| Compound | Space group | Theory | Result |
|---|---|---|---|
| AgBa₂LiO₄ | P4/mmm | r²SCAN + SOC | valence spin splitting 0.00 meV; valence spin splitting coefficient α 0.00 eV Å; conduction spin splitting 0.00 meV; conduction spin splitting coefficient α 0.00 eV Å |
| Ba2Ca2Bi2Se | I4/mmm | r²SCAN + SOC | valence spin splitting 0.00 meV; valence spin splitting coefficient α 0.00 eV Å; conduction spin splitting 0.00 meV; conduction spin splitting coefficient α 0.00 eV Å |
| Cs2AgYCl6 | Fm-3m | r²SCAN + SOC | valence spin splitting 0.00 meV; valence spin splitting coefficient α 0.00 eV Å; conduction spin splitting 0.00 meV; conduction spin splitting coefficient α 0.00 eV Å |
| C4H5N | Pnma | r²SCAN + SOC | valence spin splitting 0.00 meV; valence spin splitting coefficient α 0.00 eV Å; conduction spin splitting 0.00 meV; conduction spin splitting coefficient α 0.00 eV Å |
| C₁₀H₄N₂S₄ | P2₁/c | r²SCAN + SOC | valence spin splitting 0.00 meV; valence spin splitting coefficient α 0.00 eV Å; conduction spin splitting 0.00 meV; conduction spin splitting coefficient α 0.00 eV Å |
| C₅H₆N₂O₂S | P1̄ | r²SCAN + SOC | valence spin splitting 0.00 meV; valence spin splitting coefficient α 0.00 eV Å; conduction spin splitting 0.00 meV; conduction spin splitting coefficient α 0.00 eV Å |
| CsRbPb2Bi2 | Imm2 | r²SCAN + SOC | valence spin splitting 210 meV; valence spin splitting coefficient α 1.1 eV Å; conduction spin splitting 130 meV |
| LaK₂CsBr₆ | R3 | r²SCAN + SOC | valence spin splitting 45 meV; valence spin splitting coefficient α 0.23 eV Å; conduction spin splitting 4 meV |
| AgYTeS | P2₁ | r²SCAN + SOC | valence spin splitting 17 meV; valence spin splitting coefficient α 0.39 eV Å; conduction spin splitting 8 meV |
| TlNa₂RbBr₆ | R3 | r²SCAN + SOC | valence spin splitting 33 meV; valence spin splitting coefficient α 0.13 eV Å; conduction spin splitting 0.00 meV; conduction spin splitting coefficient α 0.06 eV Å |
| C23H12OS2 | C2 | r²SCAN + SOC | valence spin splitting 0.00 meV; conduction spin splitting 0.00 meV |
| Ga₂TlI₃ | I4/mmm | r²SCAN + SOC | valence spin splitting 0.00 meV; valence spin splitting coefficient α 0.00 eV Å; conduction spin splitting 0.00 meV; conduction spin splitting coefficient α 0.00 eV Å |
| Fr2NaAlP2 | Ibam | r²SCAN + SOC | valence spin splitting 0.00 meV; valence spin splitting coefficient α 0.00 eV Å; conduction spin splitting 0.00 meV; conduction spin splitting coefficient α 0.00 eV Å |
| TaK₂H₇ | C2/c | r²SCAN + SOC | valence spin splitting 0.00 meV; valence spin splitting coefficient α 0.00 eV Å; conduction spin splitting 0.00 meV; conduction spin splitting coefficient α 0.00 eV Å |
| VNICl₃ | P1̄ | r²SCAN + SOC | valence spin splitting 0.00 meV; valence spin splitting coefficient α 0.00 eV Å; conduction spin splitting 0.00 meV; conduction spin splitting coefficient α 0.00 eV Å |
| RbSF₅ | Pnma | r²SCAN + SOC | valence spin splitting 0.00 meV; valence spin splitting coefficient α 0.00 eV Å; conduction spin splitting 0.00 meV; conduction spin splitting coefficient α 0.00 eV Å |